First-principles data

## orthorhombic LaLu₃O₆ (space group Pmn2₁), (100) biaxial strain, ε = +2%
r2SCAN results
wavenumber of the lowest-lying optical phonon at the Brillouin zone centre (negative if imaginary): 44.32 cm-1
mean high-frequency relative permittivity: 4.532
static refractive index n(0) averaged over directions: 2.129

## trigonal Sn₃SeTe₂ (space group P-3m1)
r2SCAN results
wavenumber of the lowest-lying optical phonon at the Brillouin zone centre (negative if imaginary): -49.05 cm-1